First-principles data

Q: What does PET-OMAD-S (machine-learned potential) give for a neutral V_Ti center (site 2 of 4) in Ti8ZnSb2 in P-1 (supercell size: 33 atoms, reference: pure elements)?
A: The E_form is 1.76 eV.

Task: estimate the r2SCAN+SOC result for a (111) slab of Ti3Ga in Pm-3m (9.2 Å slab).
Answer: E_surf 2.00 J/m²

Task: estimate the r2SCAN+rVV10 result for a neutral V_Ni center (5-fold site) in Y2MnNi3Ga4 in P-4m2 (periodic cell with 30 atoms).
Answer: near-Fermi-level density of states (DOS, window half-width ≈ 0.4 eV) 0.617 states/eV per atom, spin polarization near EF -1.63 %, cell spin magnetic moment 10.42 Bohr magnetons and maximum local spin moment 3.758 Bohr magnetons

Task: estimate the hybrid DFT (HSE06) result for Sr2Mg6Zn3 in P-62m (remark: doubtful: it includes the strain energy of another functional's geometry).
Answer: E_form -0.05 eV atom⁻¹